First-principles data

- perovskite RbMnF3 in Pm-3m: r2SCAN+U shifted to the HSE06 gap direct absorption edge (α = 10 μm⁻¹) 7.81 eV, direct contribution to the absorption coefficient at 589 nm 0.00 per μm, ideal solar conversion efficiency of a 0.5 micron thick PV cell without phonon-assisted absorption 0.0 %
- orthorhombic AsCaKO$_{4}$ in Cmcm: r2SCAN meta-GGA bulk-to-shear modulus ratio 1.85, longitudinal wave speed c$_{L}$ 6.01 km/s, v$_{t}$ 3.37 km/s, average speed of sound 3.75 km/s, θ$_{D}$ 453 K, minimum phonon thermal conductivity 1.2 W/(m K)
- triclinic C$_{16}$H$_{11}$N$_{3}$ in P$\bar{1}$: r2SCAN+rVV10 occupation n_2p per C atom 2.8, occupied C 2p band centre relative to the VBM -5.33 eV, occupation n_1s per H atom 0.7, occupied H 1s band centre relative to the VBM -6.50 eV, occupation n_2p per N atom 3.3, occupied N 2p band centre relative to the VBM -5.04 eV
- tetragonal Ga$_{4}$NiSr$_{2}$Zn$_{3}$ in P$\bar{4}$m2: r2SCAN meta-GGA volume-normalized absorption cross section of a small nanosphere in water (400–700 nm) 20 μm²/μm³, volume-normalized absorption cross section of a small nanosphere in water (700–1350 nm) 5.1 μm²/μm³